First-principles data

r²SCAN+rVV10 gives Na<sub>3</sub>NpI<sub>7</sub> (space group Cm, no. 8) an E<sub>exf</sub> of 7.9 meV/Å^2, an E<sub>exf</sub> per atom of 51 meV per atom and a vacuum potential jump across the isolated layer of 0.47 eV.